Within r2SCAN, Nd2Ge3O9 [P-1] (remark: or more) is found to have an effective hole mass mh* along the direction of largest mass of 50 m_0. Within r²SCAN+rVV10, the hafnium beryllium lead telluride Hf2Be2PbTe2 [Cmmm] is found to have an E_form of -0.47 eV atom⁻¹.